{"formula": "corundum (Al₂O₃)", "case": "zirconium-hydrogen pair (Zr_Al–Hᵢ), charge +1, spin 1/2, about C1 symmetry, nucleus: O with 1 H at 1.59 Å and 4 Al at 1.90 to 2.04 Å, 1.59 Å from the atom with the most spin", "xc": "r2SCAN on HSE06 geometries", "remark": "this charge is never the stable one", "¹⁷O quadrupolar coupling constant C_Q [MHz]": 1.66, "spin-up minus spin-down electron count in the atom's Voronoi cell [electrons]": 0.162}
{"formula": "zircon-type ZrSiO₄", "case": "yttrium-vacancy pair (Y_Zr–V_O), charge 0, spin 1/2, about Cs symmetry, nucleus: O with 1 Si at 1.63 Å and 2 Zr at 2.13 to 2.32 Å, 3.31 Å from the atom with the most spin, mean of 2 alike", "xc": "DD-PBE0 on HSE06 geometries", "remark": "this charge is never the stable one; the sign means little, as η is near 1", "¹⁷O quadrupolar coupling constant C_Q [MHz]": -2.94}
{"formula": "rocksalt MgO", "case": "sodium-vacancy pair (Na_Mg–V_O), charge 0, spin 1/2, about C4v symmetry, nucleus: O with 6 Mg at 2.09 to 2.11 Å, 6.33 Å from the atom with the most spin, mean of 4 alike", "xc": "r2SCAN on HSE06 geometries", "¹⁷O quadrupolar coupling constant C_Q [MHz]": 0.09, "spin-up minus spin-down electron count in the atom's Voronoi cell [electrons]": 0.001}
{"formula": "low quartz (SiO₂)", "case": "carbon-potassium pair (C_O–Kᵢ), charge +1, spin 1, about C1 symmetry, nucleus: O with 2 Si at 1.61 to 1.62 Å, 2.71 Å from the atom with the most spin", "xc": "r2SCAN on HSE06 geometries", "¹⁷O quadrupolar coupling constant C_Q [MHz]": -5.18, "spin-up minus spin-down electron count in the atom's Voronoi cell [electrons]": 0.047}
{"formula": "monoclinic HfO₂", "sg": "P2₁/c", "case": "bismuth atom occupying a hafnium lattice site (Bi_Hf), charge 0, spin 1/2, about C1 symmetry, nucleus: O with 3 Hf at 2.15 to 2.23 Å and 1 Bi at 2.29 Å, 2.29 Å from the atom with the most spin", "xc": "r2SCAN on HSE06 geometries", "remark": "this charge is never the stable one", "¹⁷O quadrupolar coupling constant C_Q [MHz]": -1.76, "spin-up minus spin-down electron count in the atom's Voronoi cell [electrons]": 0.089}
{"formula": "monoclinic ZrO₂", "case": "manganese atom occupying a zirconium lattice site (Mn_Zr), charge -2, spin 5/2, about C1 symmetry, nucleus: O with 3 Zr at 2.10 to 2.19 Å and 1 Mn at 2.45 Å, 2.45 Å from the atom with the most spin", "xc": "r2SCAN on HSE06 geometries", "¹⁷O quadrupolar coupling constant C_Q [MHz]": 1.30, "spin-up minus spin-down electron count in the atom's Voronoi cell [electrons]": 0.031}
{"formula": "hafnon (HfSiO₄)", "case": "vanadium atom occupying a hafnium lattice site, charge 0, spin 1/2, about D2d symmetry, nucleus: O with 1 Si at 1.63 Å and 2 Hf at 2.12 to 2.26 Å, 4.33 Å from the atom with the most spin, mean of 8 alike", "xc": "PBEsol on HSE06 geometries", "remark": "the sign means little, as η is near 1", "¹⁷O quadrupolar coupling constant C_Q [MHz]": -2.62}
{"formula": "hexagonal La2O3", "sg": "P-3m1", "case": "Fe on La's site, charge 0, spin 5/2, about C3v symmetry, nucleus: O with 1 Fe at 1.93 Å and 3 La at 2.37 Å, 1.93 Å from the atom with the most spin", "xc": "r2SCAN on HSE06 geometries", "¹⁷O quadrupolar coupling constant C_Q [MHz]": -2.16, "spin-up minus spin-down electron count in the atom's Voronoi cell [electrons]": 0.208}
{"formula": "ZrHfO₄", "sg": "Pc", "case": "iron atom occupying a hafnium lattice site (Fe_Hf), polar orthorhombic phase, Hf and Zr in alternate (001) planes, charge +1, spin 5/2, about C1 symmetry, nucleus: O with 1 Fe at 2.07 Å, 1 Hf at 2.09 Å and 2 Zr at 2.11 to 2.25 Å, 2.07 Å from the atom with the most spin", "xc": "r2SCAN on HSE06 geometries", "remark": "a lower, rearranged state exists", "¹⁷O quadrupolar coupling constant C_Q [MHz]": -1.34, "spin-up minus spin-down electron count in the atom's Voronoi cell [electrons]": 0.135}
{"formula": "argutite (GeO₂)", "case": "platinum atom occupying a germanium lattice site (Pt_Ge), charge +1, spin 1/2, about D2h symmetry, nucleus: O with 2 Ge at 1.88 to 1.93 Å and 1 Pt at 1.95 Å, 1.95 Å from the atom with the most spin, mean of 4 alike", "xc": "r2SCAN on HSE06 geometries", "¹⁷O quadrupolar coupling constant C_Q [MHz]": 8.33, "spin-up minus spin-down electron count in the atom's Voronoi cell [electrons]": 0.061}
{"formula": "wurtzite ZnO", "sg": "P6₃mc", "case": "silver-nitrogen pair (Ag_Zn–N_O), charge -1, spin 1/2, about C3v symmetry, nucleus: O with 4 Zn at 1.98 Å, 5.41 Å from the atom with the most spin", "xc": "r2SCAN on HSE06 geometries", "¹⁷O quadrupolar coupling constant C_Q [MHz]": 0.15, "spin-up minus spin-down electron count in the atom's Voronoi cell [electrons]": 0.002}